formula & symmetry & case & functional & d$_{max}$ from Os to its first coordination shell [angstrom] & out-of-plane strain normal to (001) [%] \\
\hline
Ni$_6$FeOs & C2/m & -3% biaxial strain in the (001) plane & PBE & 2.587 & 3.038 \\